Simulation summary

Task: estimate the DFT-LDA result for GaSbSTe2 in R3m.
Answer: E_f -0.2 eV/atom

Q: What does r2SCAN+rVV10 give for Li2TiWO6 in P4/mmm (remark: doubtful: it includes the strain energy of another functional's geometry)?
A: The E_f is -2.6 eV/atom.